Calculated properties

| formula | system | theory | clamped-ion piezoelectric constant e33 [C/m²] | internal-strain part of the piezoelectric constant e33 [C/m²] | clamped-ion elastic constant C33 [GPa] |
|---|---|---|---|---|---|
| wurtzite AlN with As on 2.08% of the anion sites | stress-free, Al48N47As cell, single domain | r2SCAN+rVV10 | -0.43 | 1.95 | 462 |
| wurtzite ZnS with 25% Ca on the cation sublattice | zero external stress, random alloy modelled by one Zn$_{36}$Ca$_{12}$S$_{48}$ SQS, no domain walls | r2SCAN+rVV10 | -0.55 | 1.27 | 150 |